formula & space group & system & method & remark & result \\
\hline
monoclinic Si$_{11}$C$_{3}$ & Cm, monoclinic & - & r2SCAN & - & electronic density of states near the Fermi level (within about 0.4 eV) 0.118 states/eV per atom \\
(110) antifluorite Rb$_{2}$O surface & - & 19.0 Å thick & HISS & - & EA 0.84 eV \\
trigonal BaOsTeO$_{6}$ & P312, trigonal & neutral interstitial O ($\mathrm{O_{i}}$), 27-atom simulation cell & HSE06 & - & calculated largest gap near E$_{F}$ 1.550 eV; calculated electronic gap between occupied and empty levels 1.550 eV; total spin magnetic moment of the cell 2 μ_B; max. atomic spin moment m$_{s}$ 0.620 μ_B \\
Sc4SiSe3 & I4/mmm & (100) surface, 13.5 Å film & BEEF-vdW & - & calculated VBM–CBM gap 0.00 eV \\
(10$\bar{1}$0) trigonal La$_{3}$BiSe$_{2}$ surface & P$\bar{3}$m1, trigonal & 15.2 Å thick & HSE06 & - & calculated VBM–CBM gap 0.00 eV \\
triclinic Zr$_{5}$TiC$_{6}$ & P$\bar{1}$, triclinic & - & PBEsol+DMFT & - & maximum PM-phase persistent d-shell moment 0.000 μ_B; maximum short-time (τ = 0) d-shell moment 1.475 μ_B \\
rhombohedral Ti$_{4}$SnTe$_{8}$ & R$\bar{3}$m, rhombohedral & neutral C interstitial defect ($\mathrm{C_{i}}$), 26-atom simulation cell & vdW-DF2 & doubtful & total spin magnetic moment of the cell 0.001 μ_B; max. atomic spin moment m$_{s}$ 0.006 μ_B \\
(110) tetragonal RuIrO$_{4}$ surface & I4$_{1}$md, tetragonal & 6.7 Å thick & LDA & - & vacuum work function 5.91 eV \\